Simulation summary

Crystal & Symmetry & System & Method & Remark & Result \\
\hline
ordered In$_{0.6}$Al$_{0.4}$P & I$\bar{4}$m2, no. 119 & (001) plane strained biaxially by -1% & PBEsol & doubtful & static dielectric constant 12 \\
LaPtCu$_4$ intermetallic & P$\bar{6}$m2, no. 187 & - & PBEsol & - & lowest optical phonon at the zone centre (negative if imaginary) 58.93 cm⁻¹; resistivity from phonons at 300 K (in the basal plane) 26.94 μΩ cm; resistivity from phonons at 300 K (along c) 11.29 μΩ cm; electron-phonon coupling constant λ 0.263; electrons' mean free path at 300 K 8.352 nm \\